Simulation summary

1. L12 Al3Sc(111) / 11 atomic planes of Ta-terminated rock-salt TaN(111) / L12 Al3Sc(111) junction, listed from the bottom up, matched at 4:13:4 surface cells, strained by up to 2.1%, each crystal's close-packed rows turned from the last one's by 14° then 14°, the two leads twinned: PBEsol + Landauer transport (remark: the same calculation in r2SCAN missed its lab check on sharp joins of pure metals; an idealized interface) ASR (area-specific resistance) 4.20 fΩ m², average reflection probability R 69.3 %, area-normalized Landauer conductance 0.1649 ×10¹⁵ S/m²
2. diamond cubic Si, Os_i center, charge -1, spin 1/2, about D2d symmetry, nucleus: Si with 4 Si at 2.35 to 2.38 Å and 1 Os at 2.70 Å, 2.7 Å from the atom with the most spin, mean of 4 alike: DFT-HSE06 (remark: rough, as it's sensitive to the k-mesh; the isotropic part lacks core polarization) isotropic part of the ²⁹Si hyperfine tensor 10.2 MHz, b(²⁹Si) (A∥ = a + 2b) 0.32 MHz
3. bare Mo(110), Pt atom (in C8H13Pt; bonded to 3 C, and to 3 Mo of the surface) of the adsorbed product of the step Pt(MeCp)Me3 → Pt(MeCp)Me2* + Me*, coverage 0.89 per nm²: PBEsol ΔSCF on r²SCAN+rVV10 geometries (remark: its lab check passed, but had no case like this; its calibration, in a metal, may not carry over; the product may have lower forms; less sure for a transition metal in a compound) Pt 4f7/2 BE (vs. EF, one-point calibration to experiment) 72.02 eV
4. non-crystalline ZrO2, one Kr atom, at one cell's lowest site, centred 2.1 Å from the nearest atom of the undisturbed glass, closest contact Kr to O 2.70 Å: r²SCAN+rVV10 (remark: not checked against measurements; a learned potential made the glass; bonds of the glass change) solution energy (relative to the free gas, negative if bound) 1.61 eV, zero-point vibrational energy (ZPVE) correction to the solution energy 0.02 eV
5. hexagonal MoSi2(10-11) surface reaction H2O(ad) + I(ad) → HI(ad) + OH(ad) (Si termination): RPBE//rev-vdW-DF2 (remark: the surface itself rearranges) ETS − EIS, with the reactants adsorbed separately as the initial state 0.77 eV
6. cubic Ag (Fm-3m), Ca_Ag at the unstable stacking fault along the 1/6[11-2] slip path on (111): DFT-r2SCAN Bader charge of Ca at the site nearest the fault plane 1.36 e, nearest-neighbour distance of Ca at the site closest to the fault plane 2.929 angstrom, calcium Bader net charge away from the fault (bulk-like site) 1.35 e, nearest-neighbor distance of Ca far from the fault 2.968 angstrom, ΔV_rel at a site remote from the fault plane 10.3 Å³
7. hexagonal Al3Zr4 (P6/mmm), Cl substituting for Al in an off-center position: DFT-r2SCAN (remark: it's magnetic in only some functionals) point-defect relaxation volume from a 189-site supercell calculation 7.9 Å³, d_min(defect–Zr) 2.50 angstrom, off-centre displacement of the Cl defect atom from its site 0.97 angstrom
8. low-density a-InGaZnO4 (5.53 g/cm³) with interstitial F, at a site where it rests at charge -1 as a fluoride ion, with F bonded to Ga at 2.01 Å, In at 2.26 Å, Fermi level at the conduction band minimum, against ½F2: DFT-r2SCAN (remark: a learned potential made the glass; not checked against measurements; one site in one model) defect formation energy, q = -1 -3.38 eV
9. cubic Cu (Fm-3m), P_Cu at the 60° 1/2⟨110⟩ dislocation, Burgers vector 1/2⟨110⟩, line along ⟨110⟩, glide plane (111), one defect per 7.6 Å of line: DFT-PBEsol nearest-neighbor distance of P at the dislocation core 2.37 angstrom, Loewdin partial charge of the phosphorus atom at the dislocation core -0.87 e, distance of the lowest-energy site from the dislocation core centre 3.5 angstrom, percentage excess in Voronoi volume at its preferred site in the pristine core -2.9 %
10. BH2N(C(CH3)(NCH3))(CH3) surface species on ruthenium (0001): optB88-vdW//rev-vdW-DF2 (remark: the same calculation in rev-vdW-DF2 missed its lab check) adsorption energy, with more negative values meaning stronger binding -3.26 eV, formation energy w.r.t. BH3(g) + NH3(g) + CH4(g) + H2(g) -0.17 eV
11. α-Al2O3, Zn_Al center, charge -1: DFT-HSE06 on-site IFC of Zn (softest axis) 9.7 eV/Å², Zn self-force constant in the principal direction of intermediate stiffness 17.3 eV/Å², Zn self-force constant along the stiffest principal axis 17.3 eV/Å²
12. Ge-I, Ir_Ge center: r²SCAN with HSE06 band edges (remark: an unsure finite-size correction; unreliable, as a larger cell changes the relaxation energy greatly; this method missed its lab check on levels) average vibrational quantum for hole capture by a center of charge -1 19 meV
13. gas-phase fragmentation of the AsHF2⁻ anion to F⁻ and neutral AsHF: ωB97M-V//ωB97X-D3(BJ) (remark: not checked against measurements) dissociation energy D_0 2.08 eV
14. Ni3Sb (Pmmn), with the a axis shorter than b: PBEsol + Boltzmann transport (remark: the same calculation in r2SCAN missed its lab check) electron-phonon resistivity at 673 K along [100] 20.0 micro-ohm cm, b-axis phonon-limited resistivity at 673 K 35.3 micro-ohm cm, electrical resistivity due to phonon scattering at 673 K, current along c 27.1 micro-ohm cm, directionally averaged electron-phonon resistivity at 673 K 26.1 micro-ohm cm
15. chlorine incorporated in place of oxygen in an amorphous In-Ga-O network (In-to-Ga ratio of 1 to 5), at an O site originally bonded to Ga at 1.83 Å, Ga at 1.95 Å, Ga at 1.95 Å: HSE06 (relaxed in HSE06) (remark: a learned potential made the glass; not checked against measurements; one site in one model) O vacancy filling energy relative to ½Cl2 (q = 0 empty, q = +1 filled, EF at the CBM, negative if exothermic) -2.09 eV, O vacancy filling energy relative to ½Cl2 (q = +2 empty, q = +1 filled, EF at the CBM, negative if exothermic) -2.15 eV
16. the gas-phase dissociation ZnH(NHtBu) → Zn(NHtBu) + H: B2GP-PLYP-D3(BJ)//ωB97X-D3(BJ) (remark: not checked against measurements) bond dissociation energy at 0 K 3.40 eV
17. gaseous GeFI3, name: fluorotriiodogermane: CCSD(T)//ωB97X-D3(BJ) (remark: not checked against measurements; probably a little low, as the bonds to iodine come out too short) electron affinity (vertical) 1.36 eV, anion VDE 3.00 eV
18. F_i defect in amorphous In-Ga-Zn oxide, cation ratio In:Ga:Zn = 3:2:1, at a site where it rests at charge -1 as a fluoride ion, with F bonded to Zn at 2.00 Å, In at 2.26 Å, Zn at 2.40 Å, Fermi level at the conduction band minimum, against ½F2: DD-PBE0 (remark: a learned potential made the glass; not checked against measurements; one site in one model) defect formation energy, q = -1 -3.49 eV
19. the bcc Mo(110) / Hf-terminated CuAl2-type Hf2Si(110) junction, listed from the bottom up, matched at 10:3 surface cells, strained by up to 1%, close-packed rows parallel: RPBE (remark: the same calculation in r2SCAN missed its lab check; an idealized interface; a lower structure may exist) Mo/Hf2Si work of adhesion, Mo lower and Hf2Si upper 3.77 J/m^2
20. Si0.5Ge0.5(100)-2×1 with one H saturating the dangling bond of each dimer atom, etch step (*Ge)(*GeH)(*Si)SiH + H(g) → (*GeH)(*Si)SiH2 + *Ge• (H• breaking the Si-Ge back bond, from the Si side), at a site with one Si that starts bonded to H at 1.49, Si at 2.36, Ge at 2.40 and Ge at 2.45 Å, whose 2.40 Å bond breaks, 1.22 nm² cell: rev-vdW-DF2//r²SCAN+rVV10 (remark: not checked against measurements; one random arrangement of the alloy) reaction energy ΔEr (product relative to isolated reactants) -1.21 eV
21. CCHCHCCCH2CC + O → CCHCHCCCHCC + OH reaction with all species adsorbed on Ir(211): harmonic transition-state theory on rev-vdW-DF2 (remark: this method missed its lab check on barriers) log₁₀(k1/s⁻¹), forward step, per site with θ = 1 for each adsorbed reactant, T = 200 °C -4.9, log₁₀(k1/s⁻¹), forward step, per site with θ = 1 for each adsorbed reactant, T = 300 °C -1.9, log₁₀(k1/s⁻¹), forward step, per site with θ = 1 for each adsorbed reactant, T = 400 °C 0.2, log10(k_rev/s⁻¹) at 300 °C, per site at unit coverages 0.5
22. TiN/o-Hf0.5Zr0.5O2/TiN stack in short circuit ((001)-oriented Pca2_1 film, Ti-terminated (111) electrodes), 8 cation planes thick, ordered alloy, rock-salt TiN strained to fit the film, abrupt single-domain model, polarization counted from cubic fluorite, with 1/2 O removed for each outermost cation at its top interface, polarized away from the top interface: LDA on r²SCAN+rVV10 geometries (remark: not checked against measurements; the film became distorted at an interface; the reference film became distorted at an interface; includes any change in the interface's reconstruction) reduction energy of the stoichiometric interface (relative to O2 at 0 K, uncorrected) 5.79 eV per O removed
23. amorphous indium gallium zinc oxide with an atomic ratio of In:Ga:Zn = 5:1:3, O atom (bonded to 4 In; 3.50 Å from the defect) at an O vacancy (charge +2; the missing O was bonded to 4 In; nearest metals In at 2.1 Å, In at 2.4 Å, In at 2.5 Å, In at 2.6 Å and Zn at 3.7 Å): HSE06 on r²SCAN geometries (remark: such values missed their lab check; a learned potential made the glass) C_Q (e²qQ/h) of ¹⁷O -0.74 MHz
24. Rh(CH3)(CO)2 + H → Rh(CO)2 + CH4 reaction with all species adsorbed on Rh(211): RPBE//rev-vdW-DF2 (remark: this method puts whole depositions too far uphill) reaction energy for separately adsorbed reactants and products -0.31 eV